According to LDA on r2SCAN+rVV10 geometries, a vacuum-separated HfO2 (111) slab containing 5 cation planes and constructed from the non-centrosymmetric orthorhombic structure (space group Pca2_1) (polar along c, 1 N_O (positive face) and 1 F_O (negative face) per 45 Å² surface cell) (remark: not checked against measurements) has a γ_surf (mean of both faces, relative to the crystal and free HF and NH3 and H2O at 0 K) of 1.68 J/m2, an energy relative to the bulk monoclinic (P21/c) phase and free HF and NH3 and H2O at 0 K of 519.9 meV per cation, a bulk energy of the parent phase with respect to monoclinic P21/c bulk of 48.6 meV per cation, an energy change from the bare film (per pair of charges put on the faces, taking up HF and NH3 and giving off H2O, negative if favorable) of 0.070 eV and an E_vac at the face with positive polarisation charge referenced to E_vac at the face with negative polarisation charge of -0.39 eV.

At the PBEsol on r2SCAN+rVV10 geometries level, a free-standing (110) slab of cubic (Fm-3m) ZrO2 with 12 cation layers (unpassivated, symmetry enforced) (remark: not checked against measurements; keeps its phase only while its symmetry is held) shows a γ_surf (mean of both faces) of 1.42 J/m2, an E_rel (reference: bulk monoclinic P21/c) of 411.8 meV per cation and an unsigned vacuum potential jump ΔV_vac between opposite faces of 0.00 eV.

According to r2SCAN on r2SCAN+rVV10 geometries, a substrate-free Hf0.5Zr0.5O2 film 8 cation layers thick, cut parallel to the (112) plane of the tetragonal P42/nmc crystal (indexed with a = 3.6 Å, b = 3.6 Å, c = 5.2 Å, Hf and Zr on alternating planes, each surface with 3 added O in peroxide form per 37 Å²) (remark: not checked against measurements; it may have no barrier to the lower form; only metastable) has a γ_surf (mean of both faces, relative to the crystal and free O2 at 0 K) of 2.16 J/m2, a formation energy relative to monoclinic P21/c bulk and gas-phase O2 at 0 K of 732.9 meV per cation and an unsigned vacuum potential jump ΔV_vac between opposite faces of 0.25 eV.